Simulation summary

| Formula | Case | Theory | Bader atomic charge q(Mg) in the electronic ground state [e] | Final-state Bader charge of Mg, including the core-hole charge [e] | CLS_max − CLS_min for Mg 2p3/2 over like atoms (initial state) [eV] |
|---|---|---|---|---|---|
| clean MgO(100) | surface Mg atom (bonded to 5 O, and to N of the adsorbate; 0.2 Å above the adsorbate-free surface's top heavy atom; one of 3 alike) beside intact adsorbed Zr(NMe2)4, coverage 0.71 per nm² | r2SCAN on r2SCAN+rVV10 geometries | 1.68 | 2.25 | 0.09 |